DFT results

When ordered Ta<sub>0.5</sub>Nb<sub>0.5</sub>C (space group P-6m2) is calculated with DFT-PBEsol, the density is 9.617 g/cm3, the mean nearest-neighbour distance is 2.121 Å, the lattice constant a is 3.674 Å, the lattice parameter c is 4.401 Å and the ⟨d⟩ from the Nb site to its 4 NNs is 2.141 Å.
We ran optB86b-vdW on WPCl (space group P-6m2) (at 0.5 GPa) and found that its calculated energy band gap is 0.00 eV.
When IrNi<sub>3</sub>GeSi<sub>3</sub> (space group Pm) is calculated with SevenNet-0 (machine-learned potential), the bulk elastic modulus is 166 GPa.
We ran PBE+D3(BJ) on Sb<sub>2</sub>Se<sub>2</sub>Te (space group R-3m) (-2% isotropic strain within the (0001) plane) and found that its strain perpendicular to the (0001) plane is 2.182 %.